step CH2NC* → CH2* + CN* on the (001) surface of η2-CuAl (b < c < a) with Al/Cu termination
functional: rev-vdW-DF2
remark: not checked against measurements
reaction energy (each species adsorbed separately): -0.59 eV

W (Im-3m), ordered alloy with Sb substituting for 1 of 16 W atoms, charge-neutral W15Sb cell with Pm-3m symmetry, uniaxial tensile loading along [100], all other stress components relaxed to zero
functional: r2SCAN
remark: not checked against measurements; earlier instabilities weren't tested
ideal tensile strength (first peak of the true stress): 25.1 GPa
engineering tensile strain at the peak stress: 15 %
change in the ideal tensile strength from the pure host's: -22.3 %

ScAl7N8 (Cm), platinum-on-scandium substitution, chemically ordered alloy
functional: DD-RSH-CAM
remark: the carriers may be the host's own; a charge may not be stable; a further charge may be stable
highest stable charge: 3 e

m-ZrO2, carbon–niobium defect pair (C_O–Nb_Zr), charge -2, spin 1/2, on the O site with 4 Zr at a mean 2.21 Å, about C1 symmetry, nucleus: O with 3 Zr at 2.13 to 2.17 Å and 1 Nb at 2.33 Å, 2.33 Å from the atom with the most spin
functional: HSE06
principal ¹⁷O hyperfine value (smallest in size): -0.21 MHz
principal ¹⁷O hyperfine value (middle in size): -1.95 MHz
principal ¹⁷O hyperfine value (largest in size): -6.95 MHz
core-polarization part of the isotropic ¹⁷O hyperfine coupling: 0.39 MHz

pristine Rh(111), surface Rh atom (bonded to 9 Rh, and to C and Ni of the adsorbate; 0.2 Å above the adsorbate-free surface's top heavy atom; one of 2 alike) beside the adsorbed product of the step Ni(CO)4 → Ni(CO)3* + CO*, surface coverage 1.01 nm⁻²
functional: r2SCAN on r2SCAN+rVV10 geometries
remark: the product may have lower forms
Bader charge of Rh (ground state): 0.01 e
Bader charge of Rh (with the core hole, counting its charge): -0.10 e

rutile TiO2, zinc-on-titanium substitution, charge -1, spin 1/2, about Cs symmetry, nucleus: Ti with 6 O at 1.85 to 2.09 Å, 2.09 Å from the atom with the most spin
functional: HSE06
remark: this charge is never the stable one
net p spin on the atom (in its PAW sphere): -0.003 electrons
net d spin on the atom (in its PAW sphere): -0.022 electrons

zinc-blende InP (F-43m), carbon in an interstitial position, charge +2, defect conc. 1E20 cm-3, w/o free-carrier scattering
functional: r2SCAN + T-matrix and Boltzmann transport
remark: this method missed its lab check on dopants that give free carriers; the defect's scattering is probably a little low
lattice thermal conductivity at 300 K (free paths limited by boundaries to 20 nm): 3.20 W/(m K)
lattice thermal conductivity at 300 K (free paths limited by boundaries to 100 nm): 5.61 W/(m K)
lattice thermal conductivity at 300 K (free paths limited by boundaries to 1000 nm): 8.35 W/(m K)

IrSi (Pnma), Sn solute, chemical potentials bounded by the elemental phases or spontaneous vacancy formation, competing compounds not considered
functional: r2SCAN
remark: this method missed its lab check; this route is in doubt
equilibrium activation energy of diffusion by Si vacancies, from its most stable site (Ir-rich): 3.15 eV
equilibrium activation energy of diffusion by Si vacancies, from its most stable site (Si-rich): 5.23 eV

O-substituted TiN(100) (5.6 O per nm² on N sites), initially bare, recoil ejection of TiO2 from the surface, TiO2 (bridging ligands included) given a 17.42 eV kick normal to and out of the surface, 3 Ti-N and 8 O-Ti bonds to the surface, Ti lying 0.27 Å below the top atom, 0.71 nm² lateral cell, 0 K, one MD run
functional: r2SCAN molecular dynamics
largest displacement in the slab (as the TiO2 comes clear): 0.30 Å

cubic BN, scandium-on-boron substitution, charge 0, atom: B with 4 N at 1.53 to 1.57 Å, 5.1 Å from the defect
functional: HSE06 ΔSCF on r2SCAN geometries
remark: such values missed their lab check, which had only other elements
core-level B 1s binding-energy shift (relative to the perfect crystal): -0.11 eV

reaction Si2H6* → 2 SiH3* on Si-terminated tetragonal MoSi2(112) precovered with 3.6 (Cp) per nm², surface cell area 1.65 nm²
functional: rev-vdW-DF2
remark: the barrier may be too high, as the path starts above the reactants' lowest state; the layer rearranges into a higher form than its reference, and a lower one may exist; the search may have missed a lower arrangement of the layer
Si-Si distance in the transition state (breaking bond): 2.72 Å
magnitude of the transition state's imaginary frequency (rigid slab): 187 cm-1
net Bader charge on the adsorbate in the transition state: -0.03 e
zero-point correction to the forward barrier: -0.03 eV

amorphous 2:1:3 indium-gallium-zinc oxide, Ga atom (with a share of the trapped electrons; neighbours O at 1.84, 1.87 and 1.90 Å; nearest metal Zn at 2.45 Å; 2.87 Å from the defect) at an O vacancy holding one H (charge -1; as H on metal; the missing O was bonded to 2 In and 2 Zn; nearest metals In at 2.2 Å, In at 2.3 Å, Zn at 2.4 Å, Ga at 2.9 Å and Zn at 3.0 Å)
functional: r2SCAN
remark: not checked against measurements; a learned potential made the glass; it may ionize in a larger cell; metals trap two of the electrons, and in HSE06 such forms are almost never as stable as charge +1; without the cell's charged background, about 0.2 eV higher per unit of positive charge; with the core hole its sign may differ
initial-state Ga 1s binding-energy shift (relative to its element's mean in the defect-free film): -0.27 eV
initial-state Ga 1s binding-energy shift (relative to the same atom without the defect): -0.17 eV